First-principles data

We ran r2SCAN on tetragonal FePt₅ (P4/mmm, No. 123) and found that its μ0M is 0.61 T and its electron spin polarisation at εF is -19 %.

We ran r2SCAN on cubic YRh₂Sn (Fm-3m, No. 225) and found that its electronic density of states at the Fermi level N(EF) is 0.49 per eV per atom.

We ran r2SCAN on Mn2NiP (I-4) and found that its ⟨q_Bader⟩(Mn) is 0.74 e, its ⟨q_Bader⟩(Ni) is -0.35 e and its ⟨q_Bader⟩(P) is -1.12 e.

We ran r²SCAN+U on monoclinic LaTi₆O₁₂ (Cm, No. 8) and found that its μ0M is 0.16 T.